Calculated properties

With HISS, we obtain for LuRhPtAu (Pmmm, #47) a cell volume per atom of 16.8 Å³ per atom.
With HSE06, we obtain for In4Al3As2Sb5 (R3m) a cell volume per atom of 30.6 Å³ per atom.
Calculations on ordered Ba0.25Sr0.5Ca0.25O (Cmmm, #65) (-1.6% (001) biaxial strain) with MS2 yield a cell volume per atom of 16.9 Å³ per atom.
Calculations on Sr3Mg2As4 (C2/m, #12) with HSE06 yield a cell volume per atom of 26.6 Å³ per atom.